Calculated properties

* corundum V2O3 in R-3c, (0001) surface, 4.7 Å film: PBEsol electronic DOS in a window of about ±0.2 eV centered on the Fermi energy 0.733 states/eV per atom, spin polarization near the Fermi level 63.07 %
* PdNi5Al6(001) surface in C2/m, monoclinic, 12.3 Å thin film: PBEsol electronic DOS in a window of about ±0.2 eV centered on the Fermi energy 0.469 states/eV per atom
* BaAl4 in I4/mmm, tetragonal: PBEsol+D3(BJ) electronic DOS in a window of about ±0.2 eV centered on the Fermi energy 0.268 states/eV per atom
* Hf4ZrC5 in C2/m, (100) surface, 9.4 Å film: PBEsol electronic DOS in a window of about ±0.2 eV centered on the Fermi energy 0.510 states/eV per atom
* hcp copper(0001) surface in P6_3/mmc, hexagonal, 8.2 Å thin film: PBE electronic DOS in a window of about ±0.2 eV centered on the Fermi energy 0.363 states/eV per atom
* NiPt, (100) film, about 9 Å thick ({111} on the underlying cubic axes): BLYP electronic DOS in a window of about ±0.2 eV centered on the Fermi energy 1.633 states/eV per atom, spin polarization near the Fermi level -66.62 %, maximum spin magnetic moment on a single atom 0.822 μB
* aluminum(111) surface, 7.0 Å thin film: PBE (remark: doubtful) electronic DOS in a window of about ±0.2 eV centered on the Fermi energy 0.358 states/eV per atom
* CoNi2Si6(10-10) surface in P-3m1, trigonal, 9.9 Å thin film: r2SCAN (remark: doubtful) electronic DOS in a window of about ±0.2 eV centered on the Fermi energy 0.309 states/eV per atom
* Sn5C4Ge in R3m, rhombohedral: PBEsol electronic DOS in a window of about ±0.2 eV centered on the Fermi energy 0.227 states/eV per atom
* molybdenum(001) surface, 12.6 Å thin film: PBEsol electronic DOS in a window of about ±0.2 eV centered on the Fermi energy 0.865 states/eV per atom
* Na2Au(101) surface in I4/mcm, tetragonal, 8.8 Å thin film: PBEsol electronic DOS in a window of about ±0.2 eV centered on the Fermi energy 0.305 states/eV per atom
* tetragonal diplatinum silicide(101) surface, 16.4 Å thin film: PBEsol electronic DOS in a window of about ±0.2 eV centered on the Fermi energy 0.292 states/eV per atom
* ZrTi2N3 in P-3m1, (10-10) surface, 8.0 Å film: r2SCAN electronic DOS in a window of about ±0.2 eV centered on the Fermi energy 0.446 states/eV per atom
* NiAl3 in C2/m: PBEsol electronic DOS in a window of about ±0.2 eV centered on the Fermi energy 0.467 states/eV per atom, mean Fermi velocity ⟨vF⟩ 6.558 10⁵ m/s
* SrPtZnGa(11-20) surface in R3m, rhombohedral, 10.9 Å thin film: revPBE electronic DOS in a window of about ±0.2 eV centered on the Fermi energy 0.547 states/eV per atom
* LiLaVO4 in P4/nmm, (100) surface, 3.8 Å film: r2SCAN electronic DOS in a window of about ±0.2 eV centered on the Fermi energy 0.244 states/eV per atom, maximum spin magnetic moment on a single atom 0.744 μB
* L12 Ag3In: PBE electronic DOS in a window of about ±0.2 eV centered on the Fermi energy 0.288 states/eV per atom, mean Fermi velocity ⟨vF⟩ 12.51 10⁵ m/s
* GaAl5(100) surface in C2/m, monoclinic, 6.0 Å thin film: PBEsol electronic DOS in a window of about ±0.2 eV centered on the Fermi energy 0.418 states/eV per atom
* vanadium disulfide in P-3m1, trigonal: LDA (VWN) electronic DOS in a window of about ±0.2 eV centered on the Fermi energy 0.684 states/eV per atom, mean Fermi velocity ⟨vF⟩ 3.436 10⁵ m/s
* chromium, thin (111)-oriented layer, roughly 11 angstroms thick: LDA electronic DOS in a window of about ±0.2 eV centered on the Fermi energy 1.012 states/eV per atom
* aluminum antimonide(110) surface in Cmcm, orthorhombic, 16.7 Å thin film: LDA electronic DOS in a window of about ±0.2 eV centered on the Fermi energy 0.407 states/eV per atom
* ZrTi2N2O in I4mm, (110) surface, 4.4 Å film: PBE electronic DOS in a window of about ±0.2 eV centered on the Fermi energy 0.586 states/eV per atom
* L12 MnNi3 in Pm-3m, (111) surface, 6.1 Å film: LDA electronic DOS in a window of about ±0.2 eV centered on the Fermi energy 1.507 states/eV per atom, spin polarization near the Fermi level -19.53 %, maximum spin magnetic moment on a single atom 3.488 μB
* TaRuNiAl(110) surface in P4mm, tetragonal, 4.3 Å thin film: PBE electronic DOS in a window of about ±0.2 eV centered on the Fermi energy 0.680 states/eV per atom
* PtNiSi2 in Pmc21, (010) surface, 17.6 Å film: r2SCAN+rVV10+SOC electronic DOS in a window of about ±0.2 eV centered on the Fermi energy 0.412 states/eV per atom
* ZrTiSi4(110) surface in F222, orthorhombic, 6.4 Å thin film: PBEsol electronic DOS in a window of about ±0.2 eV centered on the Fermi energy 0.552 states/eV per atom
* L12 Fe3Pd in Pm-3m, (111) surface, 6.5 Å film: PBEsol electronic DOS in a window of about ±0.2 eV centered on the Fermi energy 1.348 states/eV per atom, spin polarization near the Fermi level -73.85 %, maximum spin magnetic moment on a single atom 2.890 μB
* NiCu4(001) surface in C2/m, monoclinic, 16.3 Å thin film: PBE electronic DOS in a window of about ±0.2 eV centered on the Fermi energy 0.484 states/eV per atom
* HfZrSe4(11-20) surface in R-3m, rhombohedral, 9.9 Å thin film: PBEsol electronic DOS in a window of about ±0.2 eV centered on the Fermi energy 0.195 states/eV per atom
* LiAg2Ga(110) surface in Fm-3m, cubic, 9.0 Å thin film: PBE (remark: doubtful) electronic DOS in a window of about ±0.2 eV centered on the Fermi energy 0.274 states/eV per atom
* RuNiGe2 in P21, (001) surface, 14.2 Å film: revPBE electronic DOS in a window of about ±0.2 eV centered on the Fermi energy 0.526 states/eV per atom
* ReSb4(010) surface in P-1, triclinic, 19.4 Å thin film: PBEsol electronic DOS in a window of about ±0.2 eV centered on the Fermi energy 0.453 states/eV per atom